First-principles data

PBEsol predicts that CaGaGeLa (No. 38) (remark: without LO-TO splitting) has a highest-frequency Γ mode without LO–TO splitting of 201 cm-1.

PBEsol predicts that Co5Cr2Ta (No. 65) has a Debye temperature from elastic wave velocities of 510.5 K.

r2SCAN+SOC gives GeLa4PTe2 (No. 10) a density of states within about 0.4 eV of the Fermi energy of 0.332 states/eV per atom.

BEEF-vdW predicts that CrMo5Ta6 (No. 71) (biaxially strained by +3% in the (010) plane) has a density of states within about 0.4 eV of the Fermi energy of 0.863 states/eV per atom.

r²SCAN predicts that O3RuTi (No. 166) has a net magnetization of 0.00 μB/atom.

MACE-MPA-0 (machine-learned potential) gives BaLiTe3Y (No. 11) a ΔEf of -1.50 eV/atom.

r²SCAN predicts that AgCaScTe3 (No. 63) has a computed direct gap Eg,dir of 0.817 eV.

PBEsol gives MgMn3Ni3Sc5 (No. 44) a density of states within about 0.4 eV of the Fermi energy of 1.258 states/eV per atom, a spin polarisation near the Fermi level of -51.40 % and a largest atomic spin magnetic moment of 2.975 Bohr magnetons.

r2SCAN+rVV10 predicts that ScNi2Pt2Au (Imm2) (+0.8% biaxial strain in the (001) plane) has a density of states within about 0.2 eV of the Fermi energy of 0.718 states/eV per atom, an elastic strain energy of 1.633 meV atom⁻¹ and an average of the two in-plane principal stresses (tension taken as positive) of 2.253 GPa.

PET-OMat-S (machine-learned potential) predicts that La3Li3Sb4 (No. 220) has a K0 of 47 GPa.

M08-HX gives CrCuO3SSr2 (No. 59) (uudd state) a computed band gap of 5.56 eV.

HSE06 predicts that CoNb2Ru5Ta2 (No. 12) (remark: doubtful: it includes the strain energy of another functional's geometry) has a total energy with respect to the Cm configuration with 80% unlike-atom pairs of 3.218 meV atom⁻¹.